Calculated properties

| compound | space group | functional | computed bandgap energy [eV] |
|---|---|---|---|
| PbFe4V2O12 | #160 | r²SCAN+U | 2.00 |
| Cu3GeO5 | P-1 | r²SCAN | 0.45 |